Calculated properties

one adsorbed Y atom on an Rh(111) substrate
functional: transition-state theory on RPBE with PBEsol's prefactor
remark: the same calculation in r2SCAN+rVV10 missed its lab check on barriers; only a scale, as the barrier is under 3 kT
rate per path of hopping in the easiest direction (400 °C): 1.1e+11 s⁻¹

single Co adatom on Cu(100) with Ge in a quarter of its top layer
functional: transition-state theory on PBEsol with r²SCAN+rVV10's prefactor
remark: not checked against measurements; the adatom is metastable, as it's lower once it enters or rearranges the surface; the added element's arrangement is assumed
rate per path of hopping in the easiest direction (25 °C): 0.00048 s⁻¹
rate per path of hopping in the easiest direction (100 °C): 0.79 s⁻¹
rate per path of hopping in the easiest direction (250 °C): 3600 s⁻¹
rate per path of hopping in the easiest direction (400 °C): 390000 s⁻¹